DFT results

DFT-HSE06 gives the (110) surface of β-TaNO (thickness t = 7.0 Å) a mean nearest-neighbour distance of 1.964 angstrom, a film thickness t from the outermost nuclear positions of 5.684 angstrom and a minimum interatomic distance of 1.867 angstrom.
DFT-PBEsol gives ScZr2Zn3 [P4/mmm] a formation energy from the elements of -0.32 eV atom⁻¹.